DFT results

* Ga3CdRh2 (Fmmm): DFT (r2SCAN) volume 17.9 Å³ per atom
* W3TaB4 (Pmm2): LAK density of states within about 0.2 eV of the Fermi level 0.336 states/eV per atom
* LiCu2SbS4 (I-42m): SevenNet-l3i5 (machine-learned potential) elastic constant C44 21.24 GPa, highest zone-centre vibration of the computed cell 356.2 cm⁻¹, energy of mixing from Cu3SbS4 and Li3SbS4 in the I-42m structure -2.924 meV/atom, Poisson's ratio (Hill average) 0.353, longitudinal speed of sound in a polycrystal 4.329 km/s, transverse speed of sound in a polycrystal 2.065 km/s
* W2Ta2S7Se (P3m1): HSE06+D3(BJ) density of states within about 0.4 eV of the Fermi level 0.276 states/eV per atom
* Ir5Re (Cmmm), (001) biaxial strain, ε = +3%: DFT (PBEsol) density of states within about 0.2 eV of the Fermi level 0.808 states/eV per atom, energy relative to the unstrained cell 49.76 meV/atom, mean in-plane stress, positive in tension 17.89 GPa
* W2GeC (P63/mmc), on the lattice of Nb2GeC: DFT (r2SCAN) mean distance to the nearest neighbour 2.324 Å, mean distance from the W site to its 3 nearest neighbours 2.177 Å
* YPbO2Cl (I4mm): MS2 computed smallest direct gap 3.537 eV
* Zn2ZrAg (P4/mmm): hybrid DFT (HSE06) computed band gap 0.00 eV
* Zn5Au (P-62m), (0001) biaxial strain, ε = -1%: DFT (r2SCAN) lowest optical phonon at the zone centre (negative if imaginary) 82.69 cm⁻¹
* dititanium nitride (P-3m1): hybrid DFT (HSE06) density of states within about 0.2 eV of the Fermi level 0.689 states/eV per atom, mean Fermi velocity 3.045 10⁵ m/s
* SrBi2O6 (P-31m), +4.5% biaxial strain in the (10-10) plane, other dimensions held: hybrid DFT (HSE06) (remark: without LO-TO splitting) top optical phonon 563 cm⁻¹
* NiYLiSi (F-43m): r²SCAN50 computed band gap 2.36 eV
* SnIrSe4 (C2/m): r²SCAN+D3(BJ) volume 23.1 Å³ per atom
* Ba2N2H (C2/c): vdW-DF2 volume 22.4 Å³ per atom
* Föppl-structure dilithium peroxide: DFT (PBEsol) lowest optical phonon at the zone centre (negative if imaginary) 134.4 cm⁻¹
* SnZr2S5Te (P1): r²SCAN+D3(BJ) lowest optical phonon at the zone centre (negative if imaginary) 55.19 cm⁻¹